Q: What does r2SCAN+rVV10 give for a vacuum-separated ZrO2 (101) slab containing 8 cation planes and constructed from the non-centrosymmetric orthorhombic structure (space group Pca2_1) (polar axis [001], no adsorbates) (remark: this method missed its lab check; it may have no barrier to the lower form; only metastable)?
A: The Δd_1,2/d_bulk (cation layers counted from the positive-polarization face) is -23.4 %, the Δd_2,3/d_bulk (cation layers counted from the positive-polarization face) is 10.0 %, the Δd_3,4/d_bulk (cation layers counted from the positive-polarization face) is -3.1 %, the Δd_4,5/d_bulk (cation layers counted from the positive-polarization face) is -1.9 %, the Δd_5,6/d_bulk (cation layers counted from the positive-polarization face) is 3.2 % and the Δd_6,7/d_bulk (cation layers counted from the positive-polarization face) is 6.1 %.

Q: What does r2SCAN+rVV10 give for an unsupported (-111) nanosheet comprising 5 cationic layers of m-Hf0.5Zr0.5O2 (P21/c) (4 H2O adsorbed on each side of the slab per 44 Å² cell, alternating Hf and Zr cation planes) (remark: not checked against measurements; some molecules are loosely bound and turn easily; sensitive to the arrangement of H)?
A: The cation layer 1–2 spacing change vs. bulk (layer 1 on the higher-E_vac side) is -0.2 %, the cation layer 2–3 spacing change vs. bulk (layer 1 on the higher-E_vac side) is 0.1 %, the cation layer 3–4 spacing change vs. bulk (layer 1 on the higher-E_vac side) is 0.1 % and the cation layer 4–5 spacing change vs. bulk (layer 1 on the higher-E_vac side) is -0.2 %.

Q: What does r2SCAN+rVV10 give for a vacuum-separated HfO2 (001) slab containing 6 cation planes and constructed from the non-centrosymmetric orthorhombic structure (space group Pca2_1) (polarization along c, per 26 Å² cell: 1 H2O on each side, 1 H⁺ removed from the positive side and added to the negative side) (remark: not checked against measurements)?
A: The Δd_1,2/d_bulk (cation layers counted from the positive-polarization face) is -4.0 %, the Δd_2,3/d_bulk (cation layers counted from the positive-polarization face) is -0.6 %, the Δd_3,4/d_bulk (cation layers counted from the positive-polarization face) is -0.5 %, the Δd_4,5/d_bulk (cation layers counted from the positive-polarization face) is 0.1 % and the Δd_5,6/d_bulk (cation layers counted from the positive-polarization face) is -0.8 %.